Q: What does EAM (force field) give for TaMo15 (space group Pm-3m) (ε_biax = +0.5% in the (001) plane)?
A: The strain energy is 1.177 meV per atom and the average in-plane stress (tensile positive) is 2.388 GPa.

Q: What does r²SCAN give for Ba2SrAlO (space group P4/mmm)?
A: The electronic DOS in a window of about ±0.2 eV centered on the Fermi energy is 0.712 states/eV per atom, the isotropic shear modulus μ (Hill approximation) is 21.71 GPa, the aggregate Young's modulus Y (VRH) is 54.39 GPa, the elastic constant C11 is 60.88 GPa, the elastic constant C12 is 15.20 GPa and the elastic constant C13 is 29.04 GPa.

Q: What does DFT-LDA give for ordered Cs0.5K1.5S (space group Ibam)?
A: The calculated E_gap is 1.90 eV.

Q: What does r²SCAN give for Hf2CoCu3Al2 (space group P3m1) (+0.8% strain applied along the [11-20] axis)?
A: The avg. transverse strain εT is -0.215 %.

Q: What does GGA-PBEsol give for CoPd5 (space group R32) (under biaxial strain of -3% in the (0001) plane, other dimensions fixed)?
A: The electronic DOS in a window of about ±0.2 eV centered on the Fermi energy is 1.207 states/eV per atom, the spin polarisation of the electronic states near the Fermi level is -60.80 %, the highest spin magnetic moment among all atomic sites is 2.203 μ_B, the strain energy is 42.15 meV per atom and the average in-plane stress (tensile positive) is -17.55 GPa.

Task: estimate the PET-MAD-S 1.6 (machine-learned potential) result for MnPdN2 (space group I-42d) (-2.4% strain applied along the [100] axis).
Answer: strain energy -1.495 meV per atom and σ (uniaxial, tension positive) -0.299 GPa

Q: What does r²SCAN give for BeZnPb2As4 (space group Ama2)?
A: The energy per atom referenced to the I-42m atomic arrangement is 14.84 meV per atom.

Q: What does r²SCAN give for wurtzite CdTe (space group P63mc) (ε_biax = -1.6% in the (10-10) plane)?
A: The electron band mass is 0.10 m₀.
When unstrained CdTe (zincblende, F-43m) is measured, the electron mass is 0.1 m_e.